antiperovskite Sr3SnO
functional: optB88-vdW
theoretical ε(lowest unoccupied) − ε(highest occupied): 0.000 eV

Ba3GeO5 (space group #215), germanium-site gallium (GaGe), 1 of 4 replaced
functional: HSE06
theoretical ε(lowest unoccupied) − ε(highest occupied): 0.000 eV
cell spin magnetic moment: 1 Bohr magnetons
max. atomic spin moment m_s: 0.212 Bohr magnetons